Calculated properties

r2SCAN+rVV10 run on U2AuSb4 (P-4m2) finished: ⟨V_Bader⟩(U) = 22.5 Å^3, ⟨V_Bader⟩(Au) = 24.7 Å^3, ⟨V_Bader⟩(Sb) = 28.9 Å^3
r²SCAN run on PbAg7F12 (Cm) finished: ⟨V_Bader⟩(Ag) = 17.9 Å^3, ⟨V_Bader⟩(Pb) = 21.2 Å^3, ⟨V_Bader⟩(F) = 13.3 Å^3
r2SCAN+rVV10 run on In2ZnTeS3 (P2/m) finished: ⟨V_Bader⟩(Zn) = 14.4 Å^3, ⟨V_Bader⟩(In) = 18.4 Å^3, ⟨V_Bader⟩(Te) = 40.5 Å^3, ⟨V_Bader⟩(S) = 28.7 Å^3
r²SCAN run on RhNiV2 (I4/mmm) finished: ⟨V_Bader⟩(V) = 10.0 Å^3, ⟨V_Bader⟩(Ni) = 12.8 Å^3, ⟨V_Bader⟩(Rh) = 17.2 Å^3
r²SCAN run on calcium metaborate (Pbcn) finished: ⟨V_Bader⟩(Ca) = 11.9 Å^3, ⟨V_Bader⟩(B) = 1.5 Å^3, ⟨V_Bader⟩(O) = 15.5 Å^3
r2SCAN+U run on Ti3La3O8Se2 (P21/m) finished: ⟨V_Bader⟩(La) = 19.1 Å^3, ⟨V_Bader⟩(Ti) = 7.7 Å^3, ⟨V_Bader⟩(O) = 13.8 Å^3, ⟨V_Bader⟩(Se) = 32.6 Å^3
r²SCAN run on GaSrF5 (I4/m) finished: ⟨V_Bader⟩(Sr) = 17.3 Å^3, ⟨V_Bader⟩(Ga) = 6.3 Å^3, ⟨V_Bader⟩(F) = 14.3 Å^3
r2SCAN+rVV10 run on Pd2BaP (I41/amd) finished: ⟨V_Bader⟩(Ba) = 29.4 Å^3, ⟨V_Bader⟩(Pd) = 24.6 Å^3, ⟨V_Bader⟩(P) = 23.5 Å^3
r2SCAN+rVV10 run on Rb3Y3ThTe8 (R-3m) finished: ⟨V_Bader⟩(Rb) = 30.2 Å^3, ⟨V_Bader⟩(Y) = 16.6 Å^3, ⟨V_Bader⟩(Th) = 24.0 Å^3, ⟨V_Bader⟩(Te) = 51.0 Å^3
r²SCAN run on Cu2Mg4Sr (P42/mnm) finished: ⟨V_Bader⟩(Sr) = 21.2 Å^3, ⟨V_Bader⟩(Mg) = 11.1 Å^3, ⟨V_Bader⟩(Cu) = 44.2 Å^3
r2SCAN+rVV10 run on CaBaCs2Br6 (Pmmn) finished: ⟨V_Bader⟩(Cs) = 43.4 Å^3, ⟨V_Bader⟩(Ba) = 27.4 Å^3, ⟨V_Bader⟩(Ca) = 13.2 Å^3, ⟨V_Bader⟩(Br) = 45.2 Å^3
r²SCAN run on W2V3Ti2 (R-3m) finished: ⟨V_Bader⟩(Ti) = 10.7 Å^3, ⟨V_Bader⟩(V) = 14.1 Å^3, ⟨V_Bader⟩(W) = 21.4 Å^3
r2SCAN+rVV10 run on C13H4F5N (P-1) finished: ⟨V_Bader⟩(C) = 9.0 Å^3, ⟨V_Bader⟩(H) = 6.0 Å^3, ⟨V_Bader⟩(N) = 14.8 Å^3, ⟨V_Bader⟩(F) = 15.2 Å^3
r²SCAN run on Co2Ir (Cmcm) finished: ⟨V_Bader⟩(Co) = 10.1 Å^3, ⟨V_Bader⟩(Ir) = 16.3 Å^3
r²SCAN run on GaSr2Ge (Amm2) finished: ⟨V_Bader⟩(Sr) = 22.3 Å^3, ⟨V_Bader⟩(Ga) = 35.8 Å^3, ⟨V_Bader⟩(Ge) = 39.0 Å^3
r²SCAN run on Ga3Ir4Zr (P4/mmm) finished: ⟨V_Bader⟩(Zr) = 11.5 Å^3, ⟨V_Bader⟩(Ir) = 18.8 Å^3, ⟨V_Bader⟩(Ga) = 10.6 Å^3
r²SCAN run on Tl2Lu3Cu5S8 (Cm) finished: ⟨V_Bader⟩(Tl) = 26.9 Å^3, ⟨V_Bader⟩(Lu) = 13.4 Å^3, ⟨V_Bader⟩(Cu) = 13.4 Å^3, ⟨V_Bader⟩(S) = 24.0 Å^3
r2SCAN+U run on NpInCl5 (C2/c) finished: ⟨V_Bader⟩(In) = 32.0 Å^3, ⟨V_Bader⟩(Np) = 18.7 Å^3, ⟨V_Bader⟩(Cl) = 34.7 Å^3
r²SCAN run on CaLa2Pd4Ge3 (P-4m2) finished: ⟨V_Bader⟩(Ca) = 12.9 Å^3, ⟨V_Bader⟩(La) = 22.8 Å^3, ⟨V_Bader⟩(Pd) = 22.1 Å^3, ⟨V_Bader⟩(Ge) = 20.3 Å^3
r2SCAN+rVV10 run on C15H14N2O4 (C2/c) finished: ⟨V_Bader⟩(C) = 9.2 Å^3, ⟨V_Bader⟩(H) = 6.0 Å^3, ⟨V_Bader⟩(O) = 15.6 Å^3, ⟨V_Bader⟩(N) = 15.6 Å^3
r²SCAN run on MoTaB3 (Cmcm) finished: ⟨V_Bader⟩(Ta) = 11.0 Å^3, ⟨V_Bader⟩(Mo) = 12.8 Å^3, ⟨V_Bader⟩(B) = 8.1 Å^3
r²SCAN run on RhMnTiHf (F-43m) finished: ⟨V_Bader⟩(Hf) = 13.1 Å^3, ⟨V_Bader⟩(Ti) = 9.9 Å^3, ⟨V_Bader⟩(Mn) = 15.9 Å^3, ⟨V_Bader⟩(Rh) = 21.6 Å^3
r²SCAN run on OsK3H7 (Fmm2) finished: ⟨V_Bader⟩(K) = 21.2 Å^3, ⟨V_Bader⟩(Os) = 19.6 Å^3, ⟨V_Bader⟩(H) = 9.5 Å^3
r2SCAN+rVV10 run on C8H4Cl2CuN2S4 (C2/m) finished: ⟨V_Bader⟩(Cu) = 11.6 Å^3, ⟨V_Bader⟩(C) = 9.7 Å^3, ⟨V_Bader⟩(N) = 11.7 Å^3, ⟨V_Bader⟩(H) = 4.8 Å^3, ⟨V_Bader⟩(S) = 24.6 Å^3, ⟨V_Bader⟩(Cl) = 29.9 Å^3